Computed values

Within binary-encounter-Bethe (BEB) theory on G0W0 levels//ωB97X-D3(BJ), gaseous GeH3(NiPr2) (name: (diisopropylamino)germane) (remark: not checked against measurements) is found to have a 10 eV total electron ionisation (EI) cross-section of 0.338 Å², a 12 eV total electron ionisation (EI) cross-section of 0.797 Å², a 15 eV total electron ionisation (EI) cross-section of 3.40 Å², a 20 eV total electron ionisation (EI) cross-section of 9.18 Å², a 30 eV total electron ionisation (EI) cross-section of 17.4 Å² and a 50 eV total electron ionisation (EI) cross-section of 23.8 Å². The etch step (*NH)SiF3 + HF(g) + H2O(g) → *NH2 + H2O(g) + SiF4(g) (HF breaking the last Si-N back bond, with H2O as the proton's relay) on α-cristobalite SiO2(101) with 4.9 single silanols per nm² (1.63 nm² cell) was studied in r2SCAN+rVV10 (remark: this method missed its lab check on barriers; a lower path may exist; the reference surface relaxed to a lower form), where its ΔE‡ measured from the separated reactants equals -0.47 eV. Within RPBE on rescaled r2SCAN geometries, a self-supporting film (orientation (100), thickness 0.79 nm) of PtAl2 [Fm-3m] (5 atomic layers, both faces Al-terminated, 300 K, current along [001]) (remark: not checked against measurements) is found to have a width-normalised ballistic conductance for a chemical potential shift of -0.2 eV of 7.95 G₀/nm, a width-normalised ballistic conductance for a chemical potential shift of -0.1 eV of 8.49 G₀/nm, a width-normalised ballistic conductance for a chemical potential shift of +0.1 eV of 8.83 G₀/nm and a width-normalised ballistic conductance for a chemical potential shift of +0.2 eV of 8.71 G₀/nm. An O atom (neighbours Ga at 1.86 Å (which has 4 O), In at 2.12 Å (5 O), In at 2.14 Å (5 O); 2.19 Å from the defect) at an O vacancy (charge +2; the missing O was bonded to 1 In and 2 Ga; nearest metals Ga at 1.8 Å, Ga at 2.3 Å, In at 2.5 Å, In at 3.1 Å and In at 3.4 Å) in amorphous indium gallium oxide with an atomic In:Ga ratio of 1:1 was studied in r2SCAN ΔSCF (remark: not checked against measurements; a learned potential made the glass; without the cell's charged background, about 0.2 eV higher per unit of positive charge), where its O 1s core-level binding energy shift relative to the O average in the defect-free film equals 0.41 eV. O interstitial in amorphous In-Zn-O (In:Zn = 1:5) was studied in r²SCAN (remark: a learned potential made the glass; not checked against measurements, and a related check on crystals missed), where its site-to-site spread (1σ) in the (0/-2) defect level position above Ev equals 0.18 eV. Zn_In-Sn_In in cubic In2O3 (charge +1, spin 1/2, on the In site with 6 O at a mean 2.19 Å and the In site with 6 O at a mean 2.19 Å, about C1 symmetry, nucleus: In with 6 O at 2.12 to 2.26 Å, 2.26 Å from the atom with the most spin) was studied in r2SCAN on HSE06 geometries (remark: a lower, rearranged state exists; the isotropic part lacks core polarization), where its Fermi contact hyperfine parameter a of ¹¹⁵In equals -58.6 MHz and its anisotropic ¹¹⁵In hyperfine interaction constant b (A∥ = a + 2b) equals -2.31 MHz. Within PBEsol on HSE06 geometries, Al on Mg's site next to B on Mg's site in MgO [Fm-3m] (charge +1, spin 1/2, about Cs symmetry, nucleus: Al with 6 O at 1.91 to 2.07 Å, part of the defect, 3.5 Å from the atom with the most spin) is found to have a Voronoi spin population of the atom of 0.001 electrons. decomposition of adsorbed Co(CO)3(NO) to adsorbed Co(CO)3 and adsorbed NO on Co/Si-terminated CoSi2(110) was studied in harmonic transition-state theory on r2SCAN+rVV10//rev-vdW-DF2 (remark: the same calculation in rev-vdW-DF2 missed its lab check on barriers; a bond is so stretched that an adsorbate may be little more than its pieces; a ligand is bound by another atom than usual; the saddle has no imaginary mode on a rigid slab; it probably has a faster way to split), where its log10 k_fwd (s⁻¹) at 200 °C equals 12.1, its log10 k_fwd (s⁻¹) at 300 °C equals 12.1 and its log10 k_fwd (s⁻¹) at 400 °C equals 12.2. Within ωB97M-V/SMD//B3LYP-D4, TS4 of Si-N bond breaking in SiF3-NHSiH3 (SiN_x cluster model) by H2O with H2SO4 assistance in water (3 further explicit waters, etchant at 1 mol/L, its parts already together, associative path; at this point: Si-O breaks and H transfer) is found to have a Wiberg bond index of the Si–N bond to the leaving group of 0.47, an IAO atomic charge at the Si centre of 1.95 e and a leaving-nitrogen IAO charge of -0.93 e. Within r2SCAN ΔSCF on r2SCAN+rVV10 geometries, an O atom (in C9H21O3Ti; bonded to C and Ti, and to Mo of the surface) of reacted Ti(OiPr)4 (split into C9H21O3Ti (on Mo and O) and C3H7O (on Mo)) on O(2×1)/Mo(110) with threefold-hollow adsorption at θ_O = 0.5 (coverage 0.55 per nm²) (remark: its lab check passed, but had no case like this; other products may be lower) is found to have an EB(O 1s) (EF = 0, calibrated to one experimental line) of 531.19 eV. the reaction N2H4* → 2 NH2* on Ru(0001) precovered with 1.3 chd per nm² (1.59 nm² cell, chd: 1,3-cyclohexadiene) was studied in RPBE//rev-vdW-DF2 (remark: the search may have missed a lower arrangement of the layer; any barrier to entering the layer is left out), where its apparent activation energy relative to the gas-phase reactant equals -0.08 eV. Within r2SCAN+rVV10, the reaction W* + 2 CO(g) → W(CO)2(g) at the added W atom (originally bonded to 4 W) on W(110) + adatom (1.77 nm² cell) (remark: not checked against measurements) is found to have an energy of the overall reaction per atom removed of 3.29 eV. a shorted thin-film capacitor of wurtzite-structured ZnO(0001) with Ti-terminated TiC(111) as top and bottom electrodes (8 cation planes thick, rock-salt TiC strained to fit the film, single domain) was studied in PBEsol with a finer k-mesh on r2SCAN+rVV10 geometries (remark: the same calculation in HSE06 missed its lab check; the electrode is strained by up to 5.7%; an interface reacted; sensitive to the k-mesh; a band edge is near the Fermi level in r2SCAN+rVV10, so carriers may spill into the film), where its φBn at the interface where P points from the electrode into the film equals -1.47 eV, its n-type SBH (polarization into the interface) equals -0.05 eV, its Schottky barrier for holes ΦBp (P away from the contact) equals 2.17 eV and its hole barrier Φh at the interface with positive bound polarization charge equals 0.75 eV. Within r2SCAN+rVV10, the reaction W-O + HBr → W-Br + H-O of one molecule with one W-O bond in amorphous-phase WO3 (at the bond with the lowest transition state found) (remark: barely checked against measurements; a learned potential made the glass; its cells are open ones, with large voids; probably about 0.2 eV too low, to judge by coupled cluster on molecules; the search is unsure in glasses with a metal; the molecule may have easier ways to react; the attacked bond doesn't fully break) is found to have a barrier to reaction from the molecule's energetically most favourable state beside the bond of 0.24 eV. Ti replacing Ni at the coincidence-site interface joining the (110) face of NiAl to a graphene bilayer (substituting for Ni 0.5 Å from the interface plane, one solute atom per 1.04 nm², matched at 9:20 surface cells, rotated by 30°, graphene strained by 0.8% and -1.2%) was studied in r2SCAN+rVV10 (remark: not checked against measurements; an idealized interface, with no sites tried inside the graphene; the solute relaxes over 1 Å off that site), where its energy change on moving the solute from a substitutional site in bulk NiAl to the segregation site equals -1.55 eV. Within r2SCAN+rVV10 on rev-vdW-DF2 geometries, an ordered monolayer of the thiol C11H24OS (R-SH → RS* + ½ H2, R = 11-hydroxyundecyl) on bare Al(111) surface (remark: not checked against measurements; a thicker slab binds a little more weakly; a small difference, which magnifies errors) is found to have a reaction energy per additional molecule as coverage goes from 3.63 to 4.15 nm⁻² (negative if favourable) of -1.7 eV and a reaction energy per additional molecule as coverage goes from 4.15 to 4.84 nm⁻² (negative if favourable) of -1.6 eV.